DFT results

[ωB97M-V/SMD//B3LYP-D4] the first transition state in the aqueous cleavage of the Si-Ge bond of SiH2(OH)-GeH3 (a cluster model of SiGe) by water (helped by H3PO4), 3 further explicit waters, etchant at 1 mol/L, direct path with no adduct; at this point: Si-O forms, Si-Ge breaks and 2 H transfers: Wiberg bond index (WBI) for the Si-Ge bond to the departing group = 0.31, IAO atomic charge at the Si centre = 1.25 e, IAO-derived partial atomic charge on the Ge being displaced = -0.31 e, Si-O WBO (bond being formed) = 0.66
[ωB97M-V/SMD//B3LYP-D4] first transition state in the aqueous oxidation of the Si-Ge bond of SiH(OH)2-GeH3 (a cluster model of SiGe) by H2O2 with HF, 3 further explicit waters, etchant at 1 mol/L, its parts already together, multistep oxidation; at this point: Si-O forms and H transfer: Wiberg bond index (WBI) for the Si-Ge bond to the departing group = 0.91, IAO atomic charge at the Si centre = 1.23 e, IAO-derived partial atomic charge on the Ge being displaced = 0.15 e, Si-O WBO (bond being formed) = 0.32